At the transition-state theory on optB88-vdW//r2SCAN+rVV10 level, MoO2Cl2 adsorbed on a full inhibitor layer of N,N-dimethylaniline (bound by PhNMe2 → C8H10N* + ½ H2; 2.0 per nm²) on Mo(110) (clean surface) (1.54 nm² slab cell, gas phase at 10 Pa) (remark: not checked against measurements; with estimated vibrations) shows a log10 of the equilibrium fractional coverage by the intact molecule, ignoring reactions (400 °C) of 0.0.
At the transition-state theory on HSE06-D3(BJ)//r2SCAN+rVV10 level, tetrakis(dimethylamido)hafnium adsorbed on a full inhibitor layer of 1,2,4-triazole (bound by triazole + OH* → C2H2N3* + H2O; 4.2 per nm²), less one molecule per cell, on a-HfO₂ with a surface OH coverage of 6.7 per nm² (1.19 nm² slab cell, gas phase at 10 Pa) (remark: not checked against measurements; one patch of a glass that a learned potential made; with estimated vibrations) shows a log10 of the equilibrium fractional coverage by the intact molecule, ignoring reactions (250 °C) of -10.8.
According to transition-state theory on ωB97M-V//r2SCAN+rVV10, isopropanol adsorbed on SiOCH, modeled as methylated amorphous SiO₂ with 2.8 Si-CH₃ and 1.4 OH per nm² (1.45 nm² slab cell, gas phase at 10 Pa) (remark: not checked against measurements; one patch of a glass that a learned potential made; the slab may have a lower form) has a log10 of the equilibrium fractional coverage by the intact molecule, ignoring reactions (250 °C) of -5.4.
According to transition-state theory on rev-vdW-DF2//r2SCAN+rVV10, MoO2Cl2 adsorbed on a full inhibitor layer of acetylacetone (enol) (bound by Hacac + OH* → C5H7O2* + H2O; 3.6 per nm²), less one molecule per cell, on a-Al₂O₃ with a surface OH coverage of 7.2 per nm² (1.11 nm² slab cell, gas phase at 10 Pa) (remark: not checked against measurements; it binds more strongly between the inhibitors; one patch of a glass that a learned potential made; rates may be too high at low temperature; the slab has a lower form; with estimated vibrations) has a log10 of the equilibrium fractional coverage by the intact molecule, ignoring reactions (400 °C) of -11.1.
According to transition-state theory on r2SCAN+rVV10, tricarbonyl(2,3-dimethylbutadiene)ruthenium adsorbed on a full inhibitor layer of pyridine (bound by pyridine → pyridine*; 2.5 per nm²), less one molecule per cell, on Ru(0001) (clean surface) (1.57 nm² slab cell, gas phase at 10 Pa) (remark: not checked against measurements; with estimated vibrations) has a log10 of the equilibrium fractional coverage by the intact molecule, ignoring reactions (250 °C) of 0.0.
At the transition-state theory on optB88-vdW//r2SCAN+rVV10 level, MoCl5 adsorbed on a full inhibitor layer of tris(dimethylamino)(methyl)silane (bound by SiMe(NMe2)3 → SiC5H15N2* + C2H6N*; 1.3 per nm²), less one molecule per cell, on bare W(110) (1.48 nm² cell, gas at 10 Pa) (remark: not checked against measurements; with estimated vibrations) shows a log10 of the equilibrium fractional coverage by the intact molecule, ignoring reactions (400 °C) of 0.0.
According to transition-state theory on optB88-vdW//r2SCAN+rVV10, tricarbonyl(trimethylenemethane)ruthenium adsorbed on a full inhibitor layer of acetylacetone (enol) (bound by Hacac + NH2* → C5H7O2* + NH3; 3.4 per nm²) on amorphous Si₃N₄ with surface densities of 4.3 NH₂ and 4.3 NH per nm² (1.16 nm² slab cell, gas phase at 10 Pa) (remark: not checked against measurements; one patch of a glass that a learned potential made; the slab has a lower form; with estimated vibrations) has a log10 of the equilibrium fractional coverage by the intact molecule, ignoring reactions (250 °C) of -8.3.
At the transition-state theory on r2SCAN+rVV10 level, (2,4-dimethylpentadienyl)(ethylcyclopentadienyl)ruthenium adsorbed on a full inhibitor layer of butanal (bound by butanal → C4H7O* + ½ H2; 5.6 per nm²) on clean TiN(100) (1.78 nm² slab cell, gas phase at 10 Pa) (remark: not checked against measurements; with estimated vibrations) shows a log10 of the equilibrium fractional coverage by the intact molecule, ignoring reactions (250 °C) of -10.3.
At the transition-state theory on r2SCAN+rVV10 level, bis(ethylcyclopentadienyl)ruthenium adsorbed on Cu(111) (clean surface) (0.88 nm² slab cell, gas phase at 10 Pa) shows a log10 of the equilibrium fractional coverage by the intact molecule, ignoring reactions (250 °C) of -2.4.
At the transition-state theory on HSE06-D3(BJ)//r2SCAN+rVV10 level, bis(ethylcyclopentadienyl)ruthenium adsorbed on a full inhibitor layer of acetylacetone (enol) (bound by Hacac + OH* → C5H7O2* + H2O; 3.0 per nm²) on hydroxylated (1̄11) surface of monoclinic ZrO₂, with 4.5 bridging OH groups per nm² (1.33 nm² slab cell, gas phase at 10 Pa) (remark: not checked against measurements; with estimated vibrations) shows a log10 of the equilibrium fractional coverage by the intact molecule, ignoring reactions (250 °C) of -8.4.